Computed values

| compound | system | theory | remark | interatomic distance between the reacting carbon and hydrogen atoms at the transition state [Å] | interatomic distance between the reacting hydrogen and copper atoms at the transition state [Å] | interatomic distance between the reacting carbon and copper atoms at the transition state [Å] |
|---|---|---|---|---|---|---|
| bare copper(111) | reaction Ru(EtCp)(dmpd) → C14H19Ru* + H* (by C-H scission; Ru(EtCp)(dmpd) = (2,4-dimethylpentadienyl)(ethylcyclopentadienyl)ruthenium) at a full inhibitor layer of acetylacetone (enol) (bound by Hacac → C5H7O2* + ½ H2; 2.7 per nm²), 1.48 nm² cell | r2SCAN+rVV10 | an unconfirmed saddle; the inhibitors move aside, over an unknown barrier | 1.76 | 1.58 | 2.08 |